| formula | symmetry | theory | formation energy [eV per atom] |
|---|---|---|---|
| Al₂Mo₃Ti₂Ta | C2, monoclinic | DFT (r2SCAN) | -0.27 |
| AlCuHf | P-6m2, hexagonal | DFT (PBEsol) | -0.35 |